| Formula | Case | Theory | Remark | Vibrational frequency of F in the fixed host (lower of two modes across the path) [cm⁻¹] | Vibrational frequency of F in the fixed host (higher of two modes across the path) [cm⁻¹] |
|---|---|---|---|---|---|
| the transition state for diffusion of F into the Si-terminated Mo3Si(110) surface | 1.5 F atoms/nm², between its most stable site on the surface and that up to 2.15 Å deep | rev-vdW-DF2 | the saddle leads to a state with a displaced host atom | 200 | 279 |